Crystal  Space group  Theory  G0W0-BSE energy of the first direct exciton [eV]  Calculated exciton binding energy included in the optical gap [eV]
monoclinic zirconium(IV) molybdate  #15  G0W0 with the Bethe-Salpeter equation (from r2SCAN)  3.96  1.04
Lu3AlO6  R-3  G0W0 with the Bethe-Salpeter equation (from r2SCAN)  6.41  0.51
B1 calcia  -  G0W0 with the Bethe-Salpeter equation (from r2SCAN)  6.37  0.53
rhombohedral LaGaO3  R-3c  G0W0 with the Bethe-Salpeter equation (from r2SCAN)  5.81  0.25
rhombohedral MgCdO2  #166  G0W0 with the Bethe-Salpeter equation (from r2SCAN)  3.70  0.25
calcite-type aluminium orthoborate  -  G0W0 with the Bethe-Salpeter equation (from r2SCAN)  8.24  1.33
beta-gallia  #12  G0W0 with the Bethe-Salpeter equation (from r2SCAN)  4.68  0.24
orthorhombic MgZr2O5  #63  G0W0 with the Bethe-Salpeter equation (from r2SCAN)  6.01  0.99
tetragonal hexalithium disilicate  #113  G0W0 with the Bethe-Salpeter equation (from r2SCAN)  7.31  1.27